Pd4NiCu3 (P4/mmm, No. 123), neutral Cu on the Pd site (Cu_Pd), 32-atom cell by r2SCAN meta-GGA → mean outward NN displacement Δr around the defect -0.046 angstrom, largest displacement of a host atom 0.104 angstrom
Cs2Se2O5 (P1, No. 1), neutral vacancy on the O sublattice (V_O) (site 4 of 5), 27-atom cell by GGA-PBEsol → mean outward NN displacement Δr around the defect 0.068 angstrom, largest displacement of a host atom 0.469 angstrom
In2AlPSb2 (P3m1, No. 156), neutral vacancy on the In sublattice (V_In) (site 2 of 4), 48-atom cell by r2SCAN meta-GGA → mean outward NN displacement Δr around the defect -0.667 angstrom, largest displacement of a host atom 2.434 angstrom
Mg5Rh2Pt (Pbam), neutral Mg vacancy (13-fold site), 32-atom cell by r2SCAN meta-GGA → mean outward NN displacement Δr around the defect -0.045 angstrom, largest displacement of a host atom 0.245 angstrom
Ta3WCu4Al4 (Cm, No. 8), neutral vacancy on the Ta sublattice (V_Ta) (next to 5 Al, 7 Cu, 3 Ta and 1 W), 36-atom cell by r2SCAN meta-GGA → mean outward NN displacement Δr around the defect 0.003 angstrom, largest displacement of a host atom 0.060 angstrom
CdZn4S2Te3 (Cm), neutral S vacancy (next to 4 Zn), 30-atom cell by r2SCAN meta-GGA → mean outward NN displacement Δr around the defect 0.128 angstrom, largest displacement of a host atom 0.806 angstrom
CdSnAs2 (P-4m2, No. 115), neutral vacancy on the Sn sublattice (V_Sn), 32-atom cell by r2SCAN meta-GGA → mean outward NN displacement Δr around the defect -0.400 angstrom, largest displacement of a host atom 0.414 angstrom
Hf2Ti4In3 (C2/m), neutral Hf-on-Ti antisite (next to 1 Hf, 6 In and 5 Ti), 27-atom cell by r2SCAN meta-GGA → mean outward NN displacement Δr around the defect 0.029 angstrom, largest displacement of a host atom 0.060 angstrom
CaPd2In7 (I4/mmm, No. 139), neutral In on the Pd site (In_Pd), 30-atom cell by r2SCAN meta-GGA → mean outward NN displacement Δr around the defect 0.159 angstrom, largest displacement of a host atom 0.200 angstrom
NbIr8 (I4/mmm, No. 139), neutral vacancy on the Ir sublattice (V_Ir) (next to 11 Ir and 1 Nb), 27-atom cell by r2SCAN meta-GGA → mean outward NN displacement Δr around the defect 0.002 angstrom, largest displacement of a host atom 0.048 angstrom
NiTl2OsO6 (Fm-3m, No. 225), neutral vacancy on the Tl sublattice (V_Tl), 40-atom cell by r2SCAN meta-GGA (remark: not the ground state) → mean outward NN displacement Δr around the defect 0.017 angstrom, largest displacement of a host atom 0.049 angstrom
Ti3CrN4 (Pmmm, No. 47), neutral vacancy on the N sublattice (V_N) (site 3 of 3), 32-atom cell by GGA-PBEsol → mean outward NN displacement Δr around the defect 0.045 angstrom, largest displacement of a host atom 0.057 angstrom